DFT results

An In atom (bonded to 6 O; to 5 O without the defect; 3.40 Å from the defect) at an O vacancy (charge +2; the missing O was bonded to 3 In and 1 Zn; nearest metals In at 2.3 Å, In at 2.7 Å, Zn at 2.7 Å, In at 2.8 Å and In at 3.4 Å) in In-Ga-Zn oxide (amorphous, 5:1:3 metal atomic ratio) was studied in r2SCAN (remark: not checked against measurements; a learned potential made the glass; includes a lasting rearrangement of the glass; without the cell's charged background, about 0.2 eV higher per unit of positive charge; with the core hole its sign may differ), where its initial-state ΔBE(In 1s) vs. the In mean in the defect-free film equals 0.25 eV and its initial-state contribution to the In 1s binding energy shift, referenced to the same atom with no defect present equals 0.04 eV.
An In atom (bonded to 5 O and 1 H; to 6 O without the defect; 2.19 Å from the defect) at an O vacancy holding one H (charge -1; as H on metal; the missing O was bonded to 2 In and 2 Zn; nearest metals In at 2.2 Å, In at 2.2 Å, Zn at 2.5 Å, Zn at 2.9 Å and Zn at 3.0 Å) in In-Ga-Zn oxide (amorphous, 2:1:2 metal atomic ratio) was studied in r2SCAN (remark: not checked against measurements; a learned potential made the glass; it may ionize in a larger cell; metals trap two of the electrons, and in HSE06 such forms are almost never as stable as charge +1; includes a lasting rearrangement of the glass; without the cell's charged background, about 0.2 eV higher per unit of positive charge; with the core hole its sign may differ), where its initial-state ΔBE(In 1s) vs. the In mean in the defect-free film equals -0.16 eV and its initial-state contribution to the In 1s binding energy shift, referenced to the same atom with no defect present equals 0.00 eV.
Within r2SCAN, an In atom (bonded to 5 O; 3.83 Å from the defect) at an O vacancy holding one H (charge +1; as H on metal; the missing O was bonded to 1 In and 3 Zn; nearest metals In at 2.0 Å, Zn at 2.1 Å, Zn at 2.2 Å, Zn at 2.7 Å and Zn at 3.2 Å) in In-Ga-Zn oxide (amorphous, 3:1:1 metal atomic ratio) (remark: not checked against measurements; a learned potential made the glass; without the cell's charged background, about 0.2 eV higher per unit of positive charge; with the core hole its sign may differ) is found to have an initial-state ΔBE(In 1s) vs. the In mean in the defect-free film of 0.13 eV and an initial-state contribution to the In 1s binding energy shift, referenced to the same atom with no defect present of -0.04 eV.
Within r2SCAN, an In atom (bonded to 5 O; 2.79 Å from the defect) at interstitial H (charge -1; as a hydroxyl; nearest metals In at 2.4 Å, Zn at 2.6 Å, In at 2.8 Å, In at 2.8 Å and In at 3.1 Å) in In-Ga-Zn oxide (amorphous, 4:1:1 metal atomic ratio) (remark: not checked against measurements; a learned potential made the glass; metals trap two of the electrons, and in HSE06 such forms are almost never as stable as charge +1; includes a lasting rearrangement of the glass; without the cell's charged background, about 0.2 eV higher per unit of positive charge; with the core hole its sign may differ) is found to have an initial-state ΔBE(In 1s) vs. the In mean in the defect-free film of -0.22 eV and an initial-state contribution to the In 1s binding energy shift, referenced to the same atom with no defect present of -0.01 eV.
An In atom (bonded to 6 O; 3.59 Å from the defect) at interstitial H (charge -1; as H on metal; nearest metals Ga at 1.6 Å, Ga at 2.3 Å, In at 2.5 Å, Ga at 3.0 Å and Ga at 3.2 Å) in a-InGaZnO₄ cooled at a rate of 270 × 10¹² K/s was studied in r2SCAN (remark: not checked against measurements; a learned potential made the glass; usually not the lowest form at this charge; without the cell's charged background, about 0.2 eV higher per unit of positive charge; with the core hole its sign may differ), where its initial-state ΔBE(In 1s) vs. the In mean in the defect-free film equals -0.07 eV and its initial-state contribution to the In 1s binding energy shift, referenced to the same atom with no defect present equals 0.05 eV.
Within r2SCAN, an In atom (bonded to 6 O; 3.90 Å from the defect) at interstitial H (charge -1; as H on metal; nearest metals In at 1.9 Å, In at 1.9 Å, In at 2.6 Å, In at 2.6 Å and In at 3.8 Å) in a-In₂O₃ (remark: not checked against measurements; a learned potential made the glass; usually not the lowest form at this charge; without the cell's charged background, about 0.2 eV higher per unit of positive charge; with the core hole its sign may differ) is found to have an initial-state ΔBE(In 1s) vs. the In mean in the defect-free film of -0.36 eV and an initial-state contribution to the In 1s binding energy shift, referenced to the same atom with no defect present of -0.01 eV.
An In atom (bonded to 4 O; to 6 O without the defect; 2.68 Å from the defect) at an O vacancy (charge +2; the missing O was bonded to 2 In and 1 Ga; nearest metals In at 2.2 Å, Ga at 2.7 Å, Zn at 2.7 Å, In at 2.7 Å and Zn at 3.0 Å) in In-Ga-Zn oxide (amorphous, 2:1:1 metal atomic ratio) was studied in r2SCAN (remark: not checked against measurements; a learned potential made the glass; without the cell's charged background, about 0.2 eV higher per unit of positive charge; with the core hole its sign may differ), where its initial-state ΔBE(In 1s) vs. the In mean in the defect-free film equals 0.48 eV and its initial-state contribution to the In 1s binding energy shift, referenced to the same atom with no defect present equals 0.36 eV.
An In atom (bonded to 6 O; 3.05 Å from the defect) at an O vacancy holding one H (charge -1; as H on metal; the missing O was bonded to 2 In and 2 Ga; nearest metals In at 2.0 Å, In at 2.3 Å, Ga at 2.3 Å, Ga at 2.3 Å and In at 2.9 Å) in In-Ga-Zn oxide (amorphous, 3:2:1 metal atomic ratio) was studied in r2SCAN (remark: not checked against measurements; a learned potential made the glass; it may ionize in a larger cell; metals trap two of the electrons, and in HSE06 such forms are almost never as stable as charge +1; without the cell's charged background, about 0.2 eV higher per unit of positive charge; with the core hole its sign may differ), where its initial-state ΔBE(In 1s) vs. the In mean in the defect-free film equals -0.16 eV and its initial-state contribution to the In 1s binding energy shift, referenced to the same atom with no defect present equals 0.16 eV.
An In atom (bonded to 6 O; 2.61 Å from the defect) at interstitial H (charge +1; as a hydroxyl; nearest metals In at 2.6 Å, In at 2.7 Å, In at 2.7 Å, In at 3.0 Å and Ga at 3.0 Å) in amorphous indium gallium oxide with an atomic In:Ga ratio of 1:1 was studied in r2SCAN (remark: not checked against measurements; a learned potential made the glass; includes a lasting rearrangement of the glass; without the cell's charged background, about 0.2 eV higher per unit of positive charge; with the core hole its sign may differ), where its initial-state ΔBE(In 1s) vs. the In mean in the defect-free film equals 0.11 eV and its initial-state contribution to the In 1s binding energy shift, referenced to the same atom with no defect present equals -0.08 eV.
Within r2SCAN, an In atom (bonded to 6 O; 3.57 Å from the defect) at interstitial H (charge -1; as H on metal; nearest metals In at 1.8 Å, Zn at 2.3 Å, In at 2.8 Å, Zn at 3.0 Å and Zn at 3.1 Å) in amorphous In-Ga-Zn oxide (In:Ga:Zn = 4:2:3) (remark: not checked against measurements; a learned potential made the glass; usually not the lowest form at this charge; without the cell's charged background, about 0.2 eV higher per unit of positive charge; with the core hole its sign may differ) is found to have an initial-state ΔBE(In 1s) vs. the In mean in the defect-free film of -0.48 eV and an initial-state contribution to the In 1s binding energy shift, referenced to the same atom with no defect present of -0.20 eV.
Within r2SCAN, an In atom (bonded to 5 O; 3.88 Å from the defect) at interstitial H (charge -1; as H on metal; nearest metals In at 1.7 Å, In at 2.2 Å, Zn at 2.3 Å, Zn at 3.4 Å and In at 3.5 Å) in In-Ga-Zn oxide (amorphous, 10:1:1 metal atomic ratio) (remark: not checked against measurements; a learned potential made the glass; usually not the lowest form at this charge; includes a lasting rearrangement of the glass; without the cell's charged background, about 0.2 eV higher per unit of positive charge; with the core hole its sign may differ) is found to have an initial-state ΔBE(In 1s) vs. the In mean in the defect-free film of -0.05 eV and an initial-state contribution to the In 1s binding energy shift, referenced to the same atom with no defect present of 0.22 eV.
An In atom (bonded to 5 O; 3.69 Å from the defect) at an O vacancy (charge 0; the missing O was bonded to 3 In; nearest metals In at 1.7 Å, In at 2.0 Å, In at 2.1 Å, In at 3.7 Å and In at 3.7 Å) in amorphous indium gallium oxide with an atomic In:Ga ratio of 3:1 was studied in r2SCAN (remark: not checked against measurements; a learned potential made the glass; the structure isn't a minimum in HSE06; it may ionize in a larger cell; with the core hole its sign may differ), where its initial-state ΔBE(In 1s) vs. the In mean in the defect-free film equals -0.10 eV and its initial-state contribution to the In 1s binding energy shift, referenced to the same atom with no defect present equals 0.12 eV.
Within r2SCAN, an In atom (bonded to 6 O; 3.82 Å from the defect) at interstitial H (charge -1; as H on metal; nearest metals Ga at 1.8 Å, In at 1.8 Å, Zn at 2.9 Å, In at 3.0 Å and In at 3.3 Å) in In-Ga-Zn oxide (amorphous, 3:1:2 metal atomic ratio) (remark: not checked against measurements; a learned potential made the glass; usually not the lowest form at this charge; without the cell's charged background, about 0.2 eV higher per unit of positive charge; with the core hole its sign may differ) is found to have an initial-state ΔBE(In 1s) vs. the In mean in the defect-free film of -0.32 eV and an initial-state contribution to the In 1s binding energy shift, referenced to the same atom with no defect present of -0.10 eV.
Within r2SCAN, an In atom (bonded to 7 O; to 6 O without the defect; 3.94 Å from the defect) at interstitial H (charge -1; as H on metal; nearest metals Ga at 1.6 Å, In at 2.2 Å, Ga at 3.0 Å, Zn at 3.0 Å and Ga at 3.3 Å) in In-Ga-Zn oxide (amorphous, 2:3:1 metal atomic ratio) (remark: not checked against measurements; a learned potential made the glass; usually not the lowest form at this charge; includes a lasting rearrangement of the glass; without the cell's charged background, about 0.2 eV higher per unit of positive charge; with the core hole its sign may differ) is found to have an initial-state ΔBE(In 1s) vs. the In mean in the defect-free film of -0.10 eV and an initial-state contribution to the In 1s binding energy shift, referenced to the same atom with no defect present of 0.01 eV.
An In atom (bonded to 5 O; to 6 O without the defect; 2.81 Å from the defect) at an O vacancy (charge +2; the missing O was bonded to 2 In and 2 Zn; nearest metals In at 1.6 Å, Zn at 2.8 Å, In at 2.8 Å, Zn at 3.2 Å and Zn at 3.2 Å) in amorphous In-Zn oxide (In:Zn = 1:3) was studied in r2SCAN (remark: not checked against measurements; a learned potential made the glass; includes a lasting rearrangement of the glass; without the cell's charged background, about 0.2 eV higher per unit of positive charge; with the core hole its sign may differ), where its initial-state ΔBE(In 1s) vs. the In mean in the defect-free film equals 0.26 eV and its initial-state contribution to the In 1s binding energy shift, referenced to the same atom with no defect present equals 0.16 eV.
An In atom (neighbours O at 2.19, 2.19, 2.22, 2.25 and 2.31 Å; H at 1.75 Å; nearest metal Zn at 2.94 Å; 1.75 Å from the defect) at interstitial H (charge -1; as H on metal; nearest metals In at 1.8 Å, Ga at 2.2 Å, Ga at 2.7 Å, Zn at 3.1 Å and In at 3.1 Å) in In-Ga-Zn oxide (amorphous, 1:2:1 metal atomic ratio) was studied in r2SCAN (remark: not checked against measurements; a learned potential made the glass; usually not the lowest form at this charge; without the cell's charged background, about 0.2 eV higher per unit of positive charge; with the core hole its sign may differ), where its initial-state ΔBE(In 1s) vs. the In mean in the defect-free film equals -0.03 eV and its initial-state contribution to the In 1s binding energy shift, referenced to the same atom with no defect present equals -0.70 eV.
An In atom (bonded to 6 O; 3.94 Å from the defect) at an O vacancy (charge 0; the missing O was bonded to 3 In and 1 Zn; nearest metals In at 1.5 Å, Zn at 1.8 Å, In at 2.3 Å, In at 2.9 Å and Zn at 3.3 Å) in In-Ga-Zn oxide (amorphous, 5:1:6 metal atomic ratio) was studied in r2SCAN (remark: not checked against measurements; a learned potential made the glass; with the core hole its sign may differ), where its initial-state ΔBE(In 1s) vs. the In mean in the defect-free film equals -0.19 eV and its initial-state contribution to the In 1s binding energy shift, referenced to the same atom with no defect present equals 0.06 eV.
An In atom (bonded to 5 O; 3.63 Å from the defect) at interstitial H (charge -1; as H on metal; nearest metals Zn at 1.6 Å, Ga at 1.8 Å, Zn at 2.8 Å, Zn at 2.9 Å and Ga at 2.9 Å) in amorphous In-Ga-Zn oxide (In:Ga:Zn = 1:3:2) was studied in r2SCAN (remark: not checked against measurements; a learned potential made the glass; usually not the lowest form at this charge; without the cell's charged background, about 0.2 eV higher per unit of positive charge; with the core hole its sign may differ), where its initial-state ΔBE(In 1s) vs. the In mean in the defect-free film equals -0.24 eV and its initial-state contribution to the In 1s binding energy shift, referenced to the same atom with no defect present equals -0.36 eV.
Within r2SCAN, an In atom (bonded to 5 O; 3.14 Å from the defect) at an O vacancy holding one H (charge +1; as H on metal; the missing O was bonded to 3 In; nearest metals In at 2.1 Å, In at 2.3 Å, In at 2.5 Å, In at 3.1 Å and In at 3.2 Å) in amorphous In-Zn oxide (In:Zn = 5:1) (remark: not checked against measurements; a learned potential made the glass; without the cell's charged background, about 0.2 eV higher per unit of positive charge; with the core hole its sign may differ) is found to have an initial-state ΔBE(In 1s) vs. the In mean in the defect-free film of 0.08 eV and an initial-state contribution to the In 1s binding energy shift, referenced to the same atom with no defect present of 0.06 eV.
Within r2SCAN, an In atom (bonded to 5 O; 3.90 Å from the defect) at an O vacancy (charge 0; the missing O was bonded to 3 In and 1 Zn; nearest metals In at 1.2 Å, Zn at 2.1 Å, In at 2.3 Å, In at 3.1 Å and In at 3.2 Å) in amorphous indium zinc oxide with an atomic In:Zn ratio of 1:2 (remark: not checked against measurements; a learned potential made the glass; the structure isn't a minimum in HSE06; with the core hole its sign may differ) is found to have an initial-state ΔBE(In 1s) vs. the In mean in the defect-free film of 0.12 eV and an initial-state contribution to the In 1s binding energy shift, referenced to the same atom with no defect present of -0.01 eV.
Within r2SCAN, an In atom (bonded to 5 O; 3.51 Å from the defect) at an O vacancy holding one H (charge -1; as H on metal; the missing O was bonded to 1 In and 3 Ga; nearest metals Ga at 1.5 Å, Ga at 2.1 Å, Ga at 2.1 Å, In at 2.3 Å and In at 3.5 Å) in amorphous indium gallium oxide with an atomic In:Ga ratio of 1:5 (remark: not checked against measurements; a learned potential made the glass; metals trap two of the electrons, and in HSE06 such forms are almost never as stable as charge +1; without the cell's charged background, about 0.2 eV higher per unit of positive charge; with the core hole its sign may differ) is found to have an initial-state ΔBE(In 1s) vs. the In mean in the defect-free film of 0.37 eV and an initial-state contribution to the In 1s binding energy shift, referenced to the same atom with no defect present of -0.05 eV.
Within r2SCAN, an In atom (bonded to 5 O; 3.10 Å from the defect) at interstitial H (charge +1; as a hydroxyl; nearest metals Ga at 2.5 Å, In at 2.7 Å, Ga at 2.8 Å, In at 3.1 Å and Ga at 3.2 Å) in In-Ga-Zn oxide (amorphous, 1:4:1 metal atomic ratio) (remark: not checked against measurements; a learned potential made the glass; without the cell's charged background, about 0.2 eV higher per unit of positive charge; with the core hole its sign may differ) is found to have an initial-state ΔBE(In 1s) vs. the In mean in the defect-free film of -0.24 eV and an initial-state contribution to the In 1s binding energy shift, referenced to the same atom with no defect present of 0.02 eV.
An In atom (bonded to 6 O; 3.49 Å from the defect) at interstitial H (charge +1; as a hydroxyl; nearest metals Zn at 2.4 Å, In at 2.6 Å, In at 2.7 Å, Zn at 2.8 Å and Ga at 2.9 Å) in In-Ga-Zn oxide (amorphous, 2:2:1 metal atomic ratio) was studied in r2SCAN (remark: not checked against measurements; a learned potential made the glass; without the cell's charged background, about 0.2 eV higher per unit of positive charge; with the core hole its sign may differ), where its initial-state ΔBE(In 1s) vs. the In mean in the defect-free film equals 0.13 eV and its initial-state contribution to the In 1s binding energy shift, referenced to the same atom with no defect present equals 0.21 eV.